compound & symmetry & method & result \\
\hline
tetragonal Rh2 Sc1 Te2 Y1 & #122 & r2SCAN+rVV10 & density 7.64 g/cm³; energy above competing phases 14 meV/atom; cohesive energy 5.41 eV/atom \\
rhombohedral Se1 Te3 W3 & #148 & r2SCAN+rVV10 & density 9.65 g/cm³; energy above competing phases 79 meV/atom; cohesive energy 5.18 eV/atom; states at Fermi level 0.44 per eV per atom \\
Ca2MgTeSe2 & Immm & r2SCAN meta-GGA & density 4.13 g/cm³; energy above competing phases 69 meV/atom; cohesive energy 4.04 eV/atom \\
MgHf3N & Cmcm & r2SCAN meta-GGA & density 10.73 g/cm³; energy above competing phases 99 meV/atom; cohesive energy 5.86 eV/atom; states at Fermi level 0.52 per eV per atom \\
orthorhombic In1 S2 Tl1 & #19 & r2SCAN+rVV10 & density 5.88 g/cm³; energy above competing phases 52 meV/atom; cohesive energy 3.45 eV/atom \\
Ni3Sn2Si2 & P21/m & r2SCAN meta-GGA & density 7.14 g/cm³; energy above competing phases 113 meV/atom; cohesive energy 4.51 eV/atom; states at Fermi level 0.27 per eV per atom \\
tetragonal Ba1 K1 O6 Po1 Sc1 & #129 & r2SCAN meta-GGA & density 6.13 g/cm³; energy above competing phases -60 meV/atom; cohesive energy 4.90 eV/atom \\
monoclinic Al7 Au24 I1 La16 & #8 & r2SCAN meta-GGA & density 10.30 g/cm³; energy above competing phases 27 meV/atom; cohesive energy 4.44 eV/atom; states at Fermi level 0.58 per eV per atom \\
monoclinic H1 O6 P1 Te1 Zn1 & #4 & r2SCAN+D4 & density 4.63 g/cm³; energy above competing phases 43 meV/atom \\
Ga2SbS2 & P-3 & r2SCAN+D4 & density 4.19 g/cm³; energy above competing phases 27 meV/atom \\
InGa2AsTe2Se & Pmm2 & r2SCAN+rVV10 & density 5.41 g/cm³; cohesive energy 3.21 eV/atom \\
Sc3Nb2N4S2 & R-3m & r2SCAN meta-GGA & density 4.96 g/cm³; energy above competing phases 102 meV/atom; cohesive energy 6.33 eV/atom; states at Fermi level 0.22 per eV per atom \\